Computed values

## UCu2As2(11-20) (P-3m1), 6.0 Å thick layer
DFT-PBEsol results
electronic density of states near the Fermi level (within about 0.2 eV): 1.129 states/eV per atom
spin polarization near EF: 97.35 %
largest atomic spin magnetic moment: 2.102 μB

## Ba6PtSb2 (P31m), As substituting for Sb, 1 in 6
DFT (LDA) results
remark: doubtful: it includes the strain energy of another functional's geometry
energy of substitution: -0.06 eV